transition-state theory on RPBE run on a single Cr adatom at a close-packed step of Ni(100) (remark: the same calculation in r2SCAN+rVV10 missed its lab check on barriers; the prefactor is assumed, and may be tenfold off) finished: single-path rate of adatom descent at the step via atomic exchange at 25 °C = 1.9 s⁻¹, single-path rate of adatom descent at the step via atomic exchange at 100 °C = 540 s⁻¹, single-path rate of adatom descent at the step via atomic exchange at 250 °C = 340000 s⁻¹, single-path rate of adatom descent at the step via atomic exchange at 400 °C = 1.2e+07 s⁻¹
PBE0-D3(BJ)//ωB97X-D3(BJ) run on gas-phase ion-pair formation e⁻ + Co(vtms)(CO)2(NO) → Co(vtms)(CO)2⁺ + NO⁻ + e⁻, vtms: vinyltrimethylsilane (remark: not checked against measurements) finished: thermodynamic threshold (T = 0 K) = 7.81 eV
r²SCAN run on near-interfacial Ga_i defect in an a-HfO2/a-InGaZn4O7 stack, 0.1 Å into the amorphous HfO2 from interface 2, bonded to 5 O at charge +3, bonded to 5 O at charge +1, Fermi level at the VBM of amorphous InGaZn4O7, against α-Ga (remark: one site in one model; not checked against measurements) finished: formation energy of the +3 charge state = -6.42 eV, formation energy of the +2 charge state = -3.28 eV, formation energy of the +1 charge state = -1.99 eV
r²SCAN run on additional lanthanum atom in the amorphous Ta40W35Si25 matrix, largest-void insertion with ionic relaxation, mean of the per-site values (remark: this method missed its lab check; a learned potential made the glass; the glass settled further at some sites; single hops understate the barrier to diffusion) finished: lowest hopping barrier (single jump) = 3.09 eV, insertion energy at the transition state of the easiest hop, with respect to bulk La = 6.43 eV